At the optB88-vdW//r2SCAN+rVV10 level, the reaction HfCp(NMe2)3 → C11H22HfN3* + H* (by C-H scission; HfCp(NMe2)3 = (cyclopentadienyl)tris(dimethylamido)hafnium) at a full inhibitor layer of butanoic acid (bound by nPrCOOH → C4H7O* + O* + ½ H2; 4.0 per nm²) on pristine W(110) (1.48 nm² supercell) (remark: not checked against measurements) shows a transition-state energy referenced to the reactants at infinite separation of -0.24 eV, an activation barrier relative to the adsorbed state of 1.09 eV and a transition-state destabilization by the inhibitor (positive if raised), inhibited minus uninhibited surface at their respective best sites of 2.28 eV.
According to r2SCAN+rVV10, the reaction O-[C4H12NSi]* + MoCl5 → O-MoCl4* + [C4H12NSi]Cl at a full inhibitor layer of bis(dimethylamino)dimethylsilane (bound by SiMe2(NMe2)2 + H* → SiC4H12N* + C2H7N; 2.1 per nm²), less one molecule per cell, on amorphous SiO<sub>2</sub> with 4.1 OH/nm² (1.45 nm² supercell) (remark: not checked against measurements; one patch of a glass that a learned potential made; the reference layer relaxed to a lower form; the slab has a lower form) has a transition-state energy referenced to the reactants at infinite separation of 1.42 eV, an activation barrier relative to the adsorbed state of 2.23 eV, a final-state energy with products adsorbed, relative to reactants at infinite separation of -0.30 eV and a net reaction energy with reactants and products at infinite separation of 0.13 eV.
According to rev-vdW-DF2 on r2SCAN+rVV10 geometries, the reaction Si-H + HF → Si-F + H2 of one molecule with one Si-H bond in hydrogenated amorphous silicon carbide (SiC:H) with 42% H (modelled as Si40C44H60) (at one 1.51 Å bond picked as typical, with the attacked Si bonded to 1 H and 3 C, and the leaving H to 1 Si) (remark: barely checked against measurements; the glass is a bond-switching model; probably about 0.2 eV too low, to judge by coupled cluster on molecules) has an energy of the transition state with respect to the separated reactants (free molecule and glass) of 1.22 eV and an energy barrier relative to the most stable pre-reaction complex at the bond of 1.52 eV.
At the r2SCAN+rVV10 level, the reaction O-H* + Ru(EtCp)2 → O-Ru(EtCp)* + EtCpH (Ru(EtCp)2 = bis(ethylcyclopentadienyl)ruthenium) at a full inhibitor layer of acetylacetone (enol) (bound by Hacac + OH* → C5H7O2* + H2O; 2.0 per nm²) on amorphous TiO<sub>2</sub> with 4.1 OH/nm² (1.46 nm² supercell) (remark: not checked against measurements; from a constrained structure, not a true saddle; one patch of a glass that a learned potential made) shows a transition-state energy referenced to the reactants at infinite separation of 2.03 eV, an activation barrier relative to the adsorbed state of 3.16 eV and a transition-state destabilization by the inhibitor (positive if raised), inhibited minus uninhibited surface at their respective best sites of 1.63 eV.
According to rev-vdW-DF2//r2SCAN+rVV10, the reaction MoCl5 → MoCl5* (between the inhibitors) at a full inhibitor layer of acetylacetone (enol) (bound by Hacac → C5H7O2* + ½ H2; 2.7 per nm²) on pristine Co(0001) (1.47 nm² supercell) (remark: not checked against measurements; the inhibitors move aside, over an unknown barrier; the top may be a constrained point on the way into the layer) has a transition-state energy referenced to the reactants at infinite separation of 0.37 eV.
According to r2SCAN+rVV10, the reaction MoCl5 → MoCl4* + Cl* at a full inhibitor layer of butanethiol (bound by BuSH → C4H9S* + ½ H2; 5.7 per nm²) on pristine Ru(0001) (1.57 nm² supercell) (remark: not checked against measurements; the inhibitors move aside, over an unknown barrier; the top may be a constrained point on the way into the layer) has a transition-state energy referenced to the reactants at infinite separation of 0.31 eV and a transition-state destabilization by the inhibitor (positive if raised), inhibited minus uninhibited surface at their respective best sites of 6.13 eV.
At the r2SCAN+rVV10 level, the reaction HfCp(NMe2)3 → C11H22HfN3* + H* (by C-H scission; HfCp(NMe2)3 = (cyclopentadienyl)tris(dimethylamido)hafnium) at a full inhibitor layer of trichloro(propyl)silane (bound by Si(nPr)Cl3 → SiC3H7Cl2* + Cl*; 2.0 per nm²), less one molecule per cell, on bare Cu(111) (1.48 nm² cell) (remark: not checked against measurements; an unconfirmed saddle; the inhibitors move aside, over an unknown barrier) shows a transition-state energy referenced to the reactants at infinite separation of -0.76 eV, an activation barrier relative to the adsorbed state of 0.76 eV and a transition-state destabilization by the inhibitor (positive if raised), inhibited minus uninhibited surface at their respective best sites of -0.12 eV.
According to r2SCAN on r2SCAN+rVV10 geometries, the reaction Si-CH3 + HCl → Si-Cl + CH4 of one molecule with one Si-CH3 bond in porous organosilicate glass (SiCOH) with two methyl groups to three Si (modelled as Si27C18O45H54) (at one 1.84 Å bond picked as typical, with the attacked Si bonded to 3 O and 1 C, and the leaving C to 3 H and 1 Si at angles of 111°, 111° and 112° to the bond) (remark: barely checked against measurements; the glass is a bond-switching model; probably about 0.2 eV too low, to judge by coupled cluster on molecules) has an energy of the transition state with respect to the separated reactants (free molecule and glass) of 1.83 eV and an energy barrier relative to the most stable pre-reaction complex at the bond of 1.98 eV.
According to r2SCAN+rVV10, the reaction O-H* + HfCp(NMe2)3 → O-Hf(C5H5)(NMe2)2* + HNMe2 (HfCp(NMe2)3 = (cyclopentadienyl)tris(dimethylamido)hafnium) at a full inhibitor layer of aniline (bound by aniline + OH* → C6H6N* + H2O; 4.2 per nm²), less one molecule per cell, on amorphous HfO<sub>2</sub> with 6.7 OH/nm² (1.19 nm² supercell) (remark: not checked against measurements; a surface atom is drawn up, over an unknown barrier; an unconfirmed saddle; one patch of a glass that a learned potential made) has a transition-state energy referenced to the reactants at infinite separation of 0.74 eV, an activation barrier relative to the adsorbed state of 1.55 eV and a transition-state destabilization by the inhibitor (positive if raised), inhibited minus uninhibited surface at their respective best sites of 2.47 eV.
At the HSE06-D3(BJ)//r2SCAN+rVV10 level, the reaction O-H* + Ru(EtCp)2 → O-Ru(EtCp)* + EtCpH (Ru(EtCp)2 = bis(ethylcyclopentadienyl)ruthenium) at a full inhibitor layer of aniline (bound by aniline + OH* → C6H6N* + H2O; 2.3 per nm²) on hydroxylated monoclinic ZrO2(-111), with 4.5 bridging OH per nm² (1.33 nm² cell) (remark: not checked against measurements; from a constrained structure, not a true saddle) shows a transition-state energy referenced to the reactants at infinite separation of 1.07 eV, an activation barrier relative to the adsorbed state of 2.18 eV and a transition-state destabilization by the inhibitor (positive if raised), inhibited minus uninhibited surface at their respective best sites of 0.28 eV.
At the r2SCAN+rVV10 level, the reaction O-H* + MoO2Cl2 → O-MoO2Cl* + HCl at a full inhibitor layer of tris(dimethylamino)(methyl)silane (bound by SiMe(NMe2)3 + H* → SiC5H15N2* + C2H7N; 1.8 per nm²), less one molecule per cell, on amorphous Al2O3 with 7.2 OH per nm² (1.11 nm² cell) (remark: not checked against measurements; one patch of a glass that a learned potential made; other bonds change too; the slab has a lower form) shows a transition-state energy referenced to the reactants at infinite separation of -0.98 eV, an activation barrier relative to the adsorbed state of 0.55 eV, a final-state energy with products adsorbed, relative to reactants at infinite separation of -1.51 eV and a net reaction energy with reactants and products at infinite separation of -0.78 eV.
At the r2SCAN on r2SCAN+rVV10 geometries level, the reaction Si-Si + HF → Si-F + H-Si of one molecule with one Si-Si bond in amorphous hydrogenated silicon-rich nitride (SiN:H) with 13 atomic percent hydrogen (simulation cell Si<sub>52</sub>N<sub>56</sub>H<sub>16</sub>) (at one 2.56 Å bond picked for a low transition state, with the attacked Si bonded to 1 H, 2 N and 1 Si, and the leaving Si to 1 N and 3 Si at angles of 89°, 118° and 126° to the bond) (remark: barely checked against measurements; the glass is a bond-switching model; other bonds change too; probably about 0.2 eV too low, to judge by coupled cluster on molecules; the highest of 4 saddles; a higher saddle may lie on the way) shows an energy of the transition state with respect to the separated reactants (free molecule and glass) of 0.36 eV and an energy barrier relative to the most stable pre-reaction complex at the bond of 0.94 eV.
At the rev-vdW-DF2//r2SCAN+rVV10 level, the reaction Mo(CO)6 → MoC6O6(NH2)* (in which the surface's Si-N bond parts, with what it took from the surface in brackets) at a full inhibitor layer of 1,2,4-triazole (bound by triazole + NH2* → C2H2N3* + NH3; 3.4 per nm²) on amorphous Si<sub>3</sub>N<sub>4</sub> with 4.3×10¹⁴ cm⁻² NH<sub>2</sub> and 4.3×10¹⁴ cm⁻² NH (1.16 nm² supercell) (remark: not checked against measurements; its edge-sharing tetrahedra may be unusually reactive; one patch of a glass that a learned potential made; the slab has a lower form) shows a transition-state energy referenced to the reactants at infinite separation of 1.43 eV, an activation barrier relative to the adsorbed state of 1.96 eV, a transition-state destabilization by the inhibitor (positive if raised), inhibited minus uninhibited surface at their respective best sites of 0.39 eV and a final-state energy with products adsorbed, relative to reactants at infinite separation of -0.15 eV.
According to optB88-vdW//r2SCAN+rVV10, the reaction HfCl4 → HfCl4* (between the inhibitors) at a full inhibitor layer of 3-hexyne (bound by hexyne → C6H9* + ½ H2; 3.3 per nm²), less one molecule per cell, on pristine Mo(110) (1.54 nm² supercell) (remark: not checked against measurements; the top may be a constrained point on the way into the layer) has a transition-state energy referenced to the reactants at infinite separation of -0.23 eV and an activation barrier relative to the adsorbed state of 0.42 eV.
According to rev-vdW-DF2//r2SCAN+rVV10, the reaction [C4H9S]* + W(CO)6 → [C4H9S]W(CO)5* + CO at a full inhibitor layer of butanethiol (bound by BuSH → C4H9S* + ½ H2; 5.6 per nm²), less one molecule per cell, on pristine (100) surface of TiN (1.78 nm² supercell) (remark: not checked against measurements; a higher saddle may lie on the way; an unconfirmed saddle; the reference layer relaxed to a lower form) has a transition-state energy referenced to the reactants at infinite separation of 2.86 eV.
At the PBE0-D3(BJ) on r2SCAN+rVV10 geometries level, the reaction Si-N + NH3 → Si-NH2 + H-N of one molecule with one Si-N bond in amorphous Hf2Si2O5N2 (at one 1.7 Å bond picked as typical, with the attacked Si bonded to 2 O and 2 N, and the leaving N to 3 Si at angles of 122° and 123° to the bond) (remark: barely checked against measurements; a learned potential made the glass; probably about 0.2 eV too low, to judge by coupled cluster on molecules; the search is unsure in glasses with a metal; the attacked bond doesn't fully break; a higher saddle may lie on the way) shows an energy of the transition state with respect to the separated reactants (free molecule and glass) of 1.98 eV.
According to PBE0-D3(BJ) on r2SCAN+rVV10 geometries, the reaction Si-CH3 + H2S → Si-SH + CH4 of one molecule with one Si-CH3 bond in hydrogenated amorphous silicon carbonitride (a-SiCN:H, 39 at.% H, Si<sub>36</sub>N<sub>22</sub>C<sub>28</sub>H<sub>54</sub> cell) (minimum from a search over such bonds) (remark: barely checked against measurements; the glass is a bond-switching model; probably about 0.2 eV too low, to judge by coupled cluster on molecules; a higher saddle may lie on the way) has an energy of the transition state with respect to the separated reactants (free molecule and glass) of 1.32 eV.
According to PBE0-D3(BJ) on r2SCAN+rVV10 geometries, the reaction Si-N + H2O → Si-OH + H-N of one molecule with one Si-N bond in amorphous SiBCN with 8% H (modelled as Si28B24N54C8H10) (at one 1.72 Å bond picked as typical, with the attacked Si bonded to 3 N and 1 C, and the leaving N to 1 B and 2 Si at angles of 108° and 117° to the bond) (remark: barely checked against measurements; the glass is a bond-switching model; other bonds change too; this glass's gap and easiest reactions may be those of defects; probably about 0.2 eV too low, to judge by coupled cluster on molecules; the attacked bond doesn't fully break) has an energy of the transition state with respect to the separated reactants (free molecule and glass) of 3.14 eV.
At the HSE06-D3(BJ)//r2SCAN+rVV10 level, the reaction O-H* + HfCl4 → O-HfCl3* + HCl at a full inhibitor layer of bis(dimethylamino)dimethylsilane (bound by SiMe2(NMe2)2 + H* → SiC4H12N* + C2H7N; 3.1 per nm²) on amorphous Ta<sub>2</sub>O<sub>5</sub> with 4.7 OH/nm² (1.27 nm² supercell) (remark: not checked against measurements; an unconfirmed saddle; one patch of a glass that a learned potential made; the slab has a lower form) shows a transition-state energy referenced to the reactants at infinite separation of 0.80 eV, an activation barrier relative to the adsorbed state of 1.33 eV and a transition-state destabilization by the inhibitor (positive if raised), inhibited minus uninhibited surface at their respective best sites of 2.36 eV.
According to r2SCAN+rVV10, the reaction [C5H6O2]H* + MoCl5 → [C5H6O2]MoCl4* + HCl at a full inhibitor layer of acetylacetone (enol) (bound by Hacac → C5H7O2* + ½ H2; 2.4 per nm²) on bare Pt(111) (1.67 nm² cell) (remark: not checked against measurements) has a transition-state energy referenced to the reactants at infinite separation of -0.34 eV, an activation barrier relative to the adsorbed state of 0.83 eV, a final-state energy with products adsorbed, relative to reactants at infinite separation of -0.70 eV and a net reaction energy with reactants and products at infinite separation of -0.23 eV.
At the optB88-vdW//r2SCAN+rVV10 level, the reaction H2 → H* + H* (with one H going to the surface's N) on bare tetragonal W2N(001), of the β-Mo2N type (1.46 nm² cell) (remark: r2SCAN+rVV10 missed its lab check on barriers; its electronic state is in doubt; the slab has a lower form) shows a transition-state energy referenced to the reactants at infinite separation of 0.70 eV.